Simulation summary

| compound | case | method | remark | added area-specific resistance vs. the undoped boundary [fΩ m²] | ASR (area-specific resistance) [fΩ m²] | average probability of electron reflection [%] | Landauer–Büttiker conductance per unit area [×10¹⁵ S/m²] |
|---|---|---|---|---|---|---|---|
| O at the Σ3(112)[1-10] symmetric tilt GB in fcc Cu | interstitial impurity, 1.6 impurity atoms per nm² | LAK + Landauer transport | the same calculation in r2SCAN missed its lab check on pure metals' clean boundaries; may not be converged | 0.25 | 0.359 | 28.8 | 0.8009 |